Task: estimate the r2SCAN result for TaNb2Rh3 (P4/mmm).
Answer: atomic volume 15.6 Å³ per atom

Q: What does HSE03+SOC give for HfMn$_{3}$CuZn (No. 160)?
A: The atomic volume is 13.1 Å³ per atom.